Computed values

Calculations on a free-standing (011) slab of polar orthorhombic (Pca21) ZrO2 with 8 cation layers (polar axis c, with 4 H2O taken up on each face and 1 × (H⁺ taken off on the positive face and H⁺ added on the negative face) per 38 Å² cell) with r2SCAN+rVV10 (remark: not checked against measurements; rough, as the bare film leaves this phase) yield an energy change from the bare film (per cell, taking up H2O, negative if favorable) of -9.497 eV.
With r2SCAN+rVV10, we obtain for a free-standing (001) slab of polar orthorhombic (Pca21) Hf0.5Zr0.5O2 with 6 cation layers (polar axis c, Hf and Zr in alternate planes, with 1 × (O added as a peroxide) on each face per 26 Å² cell, faces named by its polarization as cut) (remark: not checked against measurements; the film left that phase as it relaxed, and what it became depends on the search; rough, as the bare film leaves this phase) an energy change from the bare film (per O added as a peroxide, taking up O2, negative if favorable) of -0.194 eV.
Calculations on polar o-HfO2 (101) (bulk Pmn2_1, free-standing slab, 6 cation layers) (indexed on a 3.4 × 5.1 × 3.8 Å cell, 1×2 cell, with 1 × (O²⁻ added on the positive face and O²⁻ taken off on the negative face) per 52 Å² cell) with r2SCAN on r2SCAN+rVV10 geometries (remark: not checked against measurements; includes the effect of the field from its faces' net charge; it may have no barrier to the lower form; rough, as the bare film leaves this phase; only metastable) yield an energy change from the bare film (per pair of charges put on the faces, negative if favorable) of 3.965 eV.